First-principles data

the decomposition of *(CH3)2NNH2 to *N(CH3)2 and *NH2 on C2H5-modified Ru(0001) (C2H5 coverage 4.9 nm⁻²) (surface cell area 1.02 nm²) was studied in harmonic transition-state theory on r2SCAN+rVV10//rev-vdW-DF2 (remark: the same calculation in rev-vdW-DF2 missed its lab check on clean surfaces' barriers; the layer has a lower arrangement that the search missed; the barrier may be too high, as the path starts above the reactants' lowest state; the search may have missed a lower arrangement of the layer; may be too fast, as any rise to the separated fragments isn't counted), where its log10 of the forward rate constant in s⁻¹ (200 °C) equals 3.8, its log10 of the forward rate constant in s⁻¹ (300 °C) equals 5.2 and its log10 of the forward rate constant in s⁻¹ (400 °C) equals 6.3.
Within r2SCAN meta-GGA, a Ga atom (bonded to 4 O; 3.03 Å from the defect) at an O vacancy (charge 0; the missing O was bonded to 2 In and 1 Zn; nearest metals Zn at 1.3 Å, In at 2.1 Å, In at 2.2 Å, Ga at 2.9 Å and Ga at 3.0 Å) in a-In–Ga–Zn–O with cation ratio In:Ga:Zn = 2:1:3 (remark: not checked against measurements; a learned potential made the glass; with the core hole its sign may differ) is found to have an initial-state Ga 1s binding-energy shift (relative to its element's mean in the defect-free film) of 0.24 eV and an initial-state Ga 1s binding-energy shift (relative to the same atom without the defect) of -0.04 eV.
Within BEEF-vdW on rev-vdW-DF2 geometries, an ordered monolayer of the thiol C11H25NS (R-SH → RS* + ½ H2, R = 11-aminoundecyl) on bare Ni(111) (4.81 molecules per nm², 1 per cell) (remark: not checked against measurements) is found to have a reaction energy per molecule (from the uncoated surface and the gas, negative if favourable) of -1.86 eV and a work function of the uncoated surface of 5.28 eV.
Within RPBE, an ordered alloy formed by replacing 1 out of every 8 Ga atoms with Al in gallium mononitride (P63mc) (B4 parent lattice, cell formula Ga7AlN8, cell symmetry P3m1, total charge 0, tensile axis [0001], uniaxial stress conditions) is found to have a true tensile stress (at 13.8% tensile strain) of 26.9 GPa and a true tensile stress (at 15% tensile strain) of 24.3 GPa.
Within GGA-PBEsol, randomly distributed substitutional Ag on Ni sites in nickel monosilicide (Pnma) (concentration 24% on the nickel sublattice, 12.0 per 100 sites overall) is found to have a shortest distance from Ag to the nearest Ag of 2.68 Å, a shortest distance from Ag to the nearest Ni of 2.62 Å, a shortest distance from Ag to the nearest Si of 2.37 Å, a shortest distance from Ni to the nearest Ni of 2.54 Å, a shortest distance from Ni to the nearest Si of 2.18 Å and a shortest distance from Si to the nearest Si of 2.45 Å.
A substitutional Sc impurity at the Zr site next to an interstitial H atom (Sc_Zr–H_i) in monoclinic zirconium oxide (P21/c) (defect charge -1, electron spin 1/2, point symmetry ~C1) was studied in DD-PBE0 on HSE06 geometries (remark: this charge is never the stable one), where its net spin on all the H atoms equals 0.06 electrons, its net spin on all the O atoms equals 0.27 electrons, its net spin on all the Sc atoms equals 0.01 electrons and its net spin on all the Zr atoms equals 0.67 electrons.
Within r2SCAN meta-GGA, platinum dialuminide (Fm-3m) (cubic fluorite, shear plane (111), shear direction [-1-12], all other σij = 0) (remark: past the first instability in r2SCAN) is found to have a stiffness of the softest long-wavelength acoustic wave (at 10.5% shear strain) of 9.6 GPa.
the reactant complex of the gas-phase reaction Ru(cymene) + Si(OH)3(Si(OH)3) → Ru(Si(OH)3)2(cymene) (triplet; second reactant: a molecular model of an oxygen vacancy, which is an Si-Si bond; surface modeled: silica; cymene: p-cymene) was studied in PW6B95-D3(BJ)//ωB97X-D3(BJ) (ωB97X-V for some structures) (remark: not checked against measurements), where its enthalpy at 298 K relative to the separated reactants equals -92.9 kJ/mol.